Within DD-PBE0 on HSE06 geometries, an interstitial hydrogen atom in diamond-cubic Ge (at the measured lattice, charge 0, spin 1/2, about D3d symmetry, nucleus: Ge with 1 H at 1.68 Å and 3 Ge at 2.41 to 2.42 Å, with the most spin, mean of 2 alike) (remark: this charge is never the stable one; probably depends on the cell's size; the isotropic part lacks core polarization) is found to have an isotropic ⁷³Ge hyperfine coupling a of -33.7 MHz and an axial ⁷³Ge hyperfine coupling b (A∥ = a + 2b) of -4.36 MHz.
Nitrogen at the oxygen position paired with nitrogen at the oxygen position in rutile GeO2 (charge 0, spin 1, about C2h symmetry, nucleus: Ge with 5 O at 1.88 to 1.89 Å and 1 N at 1.94 Å, 1.94 Å from the atom with the most spin, mean of 2 alike) was studied in r²SCAN on HSE06 geometries (remark: the isotropic part lacks core polarization), where its isotropic ⁷³Ge hyperfine coupling a equals 7.23 MHz and its axial ⁷³Ge hyperfine coupling b (A∥ = a + 2b) equals 0.25 MHz.
Sn on Ge's site next to interstitial H in zinc-blende SiGe (F-43m) (an ordered alloy, charge 0, spin 1/2, about C3v symmetry, nucleus: Ge with 4 Si at 2.39 to 2.41 Å and 1 H at 2.74 Å, 3.88 Å from the atom with the most spin, mean of 3 alike) was studied in HSE06 (remark: this charge is never the stable one; sensitive to the k-mesh; rough, as it's sensitive to the k-mesh; the isotropic part lacks core polarization), where its isotropic ⁷³Ge hyperfine coupling a equals -12.0 MHz and its axial ⁷³Ge hyperfine coupling b (A∥ = a + 2b) equals -2.05 MHz.